First-principles data

Calculations on Mn₄FePtNi₄ (space group P4/m) with PBEsol yield an electronic DOS in a window of about ±0.2 eV centered on the Fermi energy of 0.795 states/eV per atom, a spin polarisation near the Fermi level of -49.06 %, a max. atomic spin moment ms of 3.457 μ_B, an orbital magnetic moment of the most magnetic element of 0.014 μ_B, a Hill shear modulus of 61.81 GPa and a Young's modulus E in the Hill approximation of 165.8 GPa. Calculations on ordered SnSe₁.₂₅S₀.₇₅ (space group Pm) with r2SCAN+rVV10 yield an atomic volume of 25.3 Å^3/atom. With SevenNet-0 (machine-learned potential), we obtain for NpF₃ (space group P6₃/mmc) a stiffness matrix element C44 of 19.05 GPa and a ν_VRH of 0.424. With MACE-MPA-0 (machine-learned potential), we obtain for V3NiGe2Si2 (space group Pmm2) a Hill shear modulus of 54.54 GPa, a Young's modulus E in the Hill approximation of 144.5 GPa, a ν_VRH of 0.325, a longitudinal acoustic velocity (polycrystalline average) of 5.760 km s⁻¹, a shear sound speed (polycrystalline) of 2.934 km s⁻¹ and a Debye temperature ΘD from the average sound velocity of 410.8 K. With PET-OMat-S (machine-learned potential), we obtain for MnCoFe6Pt2Ni6 (space group Cm) an atomic volume of 12.0 Å^3/atom. Calculations on LiAg₂TlSe₂ (space group P3̄m1) with r2SCAN (remark: doubtful) yield a mh* (harmonic average over directions) of 0.138 mₑ. Calculations on NbSeSH (space group R3m) (-1.5% uniaxial strain along [11-20]) with r2SCAN+D3(BJ) yield a mh* (harmonic average over directions) of 0.791 mₑ, a strain-induced change in total energy of 2.346 meV atom⁻¹ and an applied uniaxial stress (σ > 0 for tension) of -3.217 GPa. Calculations on K₂CdGeO₄ (space group I4̄) with rMGGAC yield a conduction-band effective mass of 0.42 mₑ. With HSE06+D3(BJ), we obtain for Ca₆SO₂F₆ (space group P3̄1m) a formation energy of -3.58 eV atom⁻¹. With SOGGA, we obtain for Ga₂Al₆N₆AsP (space group Cm) a calculated energy gap of 0.00 eV. Calculations on TiCo₂Sn (space group P4/mmm) (under biaxial strain of -0.5% in the (001) plane) with MACE-MPA-0 (machine-learned potential) (remark: without LO-TO splitting) yield a highest-frequency Γ mode without LO–TO splitting of 253 cm^-1. With LDA, we obtain for C₁₀H₁₁NTe (space group P1̄) (pressure: 1 GPa) a conduction-band effective mass of 1.87 mₑ. Calculations on Ga₂Al₂NP₃ (space group Cm) with GFN1-xTB (tight binding) yield an atomic volume of 19.4 Å^3/atom. With HSE06, we obtain for Ba₃PtPd₈ (space group R3̄m) an atomic volume of 20.4 Å^3/atom. With PBEsol, we obtain for LiAlSiGeO6 (space group P2) (+0.5% biaxial strain in the (010) plane) a mh* (harmonic average over directions) of 2.478 mₑ, a strain-induced change in total energy of 0.229 meV atom⁻¹ and a mean in-plane stress (negative in compression) of 0.541 GPa. With PBEsol, we obtain for Y₂Pt₄In₃ (space group P3̄m1) (remark: doubtful: it relaxed to a cell whose proportions differ from the given one's by over 8%) an atomic volume of 19.5 Å^3/atom. Experiment gives Al0.5In0.5N (alloy, wurtzite, P63mc) an optical gap of 2.56 eV (film, sputtered on sapphire, degenerate n-type 10^20-10^21 cm-3, Burstein-Moss shifted). With LAK, we obtain for ordered Al₀.₅In₀.₅N (space group P3m1) a calculated energy gap of 1.63 eV. Calculations on Co2Pt3Ni2 (space group I4mm) with HISS yield an electronic DOS in a window of about ±0.2 eV centered on the Fermi energy of 0.377 states/eV per atom, a spin polarisation near the Fermi level of -36.84 % and a max. atomic spin moment ms of 2.421 μ_B. Calculations on ordered Hf₀.₂Ti₀.₈N (space group I4/mmm) (+2.25% strain along the [110] axis, no transverse cell relaxation) with HSE06 yield an electronic DOS in a window of about ±0.2 eV centered on the Fermi energy of 0.344 states/eV per atom, a strain-induced change in total energy of 8.690 meV atom⁻¹ and an applied uniaxial stress (σ > 0 for tension) of 11.76 GPa. With PBEsol, we obtain for cubic perovskite SrNbO3 (space group Pm-3m) (+2% biaxial strain in the (001) plane) (remark: doubtful) a strain-induced change in total energy of 11.72 meV atom⁻¹. Calculations on HfTiPd2Ni2Al2 (space group Pmn21) (-1% biaxial strain in the (001) plane) with PET-MAD-S 1.6 (machine-learned potential) yield a strain-induced change in total energy of 0.780 meV atom⁻¹ and a mean in-plane stress (negative in compression) of -0.878 GPa. With HSE06, we obtain for Al3PBi2 (space group P4/mmm) an electronic DOS in a window of about ±0.2 eV centered on the Fermi energy of 0.370 states/eV per atom. With DD-RSH-CAM, we obtain for TaVP₂O₁₀ (space group P4mm) a calculated lowest direct bandgap of 4.749 eV and a median of the energy distribution of optical transitions of 10.72 eV. Calculations on KScRu₂O₆ (space group P4/mmm) with PBEsol yield an atomic volume of 11.3 Å^3/atom.